DFT results

Y2HfRh2 (100) surface in P4/mbm, tetragonal, 10.4 Å slab by vdW-DF-cx => vacuum work function 2.7 eV
SrBiSe2F, Ge substituting for Bi in a sheet, 1 in 4 by LDA (remark: doubtful) => vacuum work function 5.5 eV
PdCu8, (100)-oriented film, approx. thickness: 12 Å, orientation: {110} (parent cubic basis), substitution: Au for outermost Cu by GGA-PBEsol => vacuum work function 5.1 eV
NiCuTe, (001)-oriented film, ~12 Å thick, indexed on the ordered crystal's axes by r²SCAN => vacuum work function 4.3 eV
HfTiNbSn (110) surface in P4mm, tetragonal, 9.9 Å slab by r²SCAN => vacuum work function 4.4 eV
AgCu2Al (001) surface in Pmmn, orthorhombic, 14.0 Å slab by r2SCAN+SOC => vacuum work function 4.3 eV
PtV2Te6, neutral Pt_V in a sheet, 27-atom supercell by r2SCAN+D3(BJ) (remark: doubtful) => vacuum work function 4.9 eV
L12 NbRh3 (111) surface, 11.1 Å slab by HSE => vacuum work function 4.9 eV